Simulation summary

C49 titanium disilicide, -2% biaxial strain parallel to (100); AM05; density of states within about 0.2 eV of the Fermi level: 0.259 states/eV per atom; energy relative to the unstrained cell: 9.837 meV/atom; mean in-plane stress, positive in tension: -5.801 GPa
CaClI in P3m1; DFT-LDA; lowest optical phonon at the zone centre (negative if imaginary): 108.8 cm⁻¹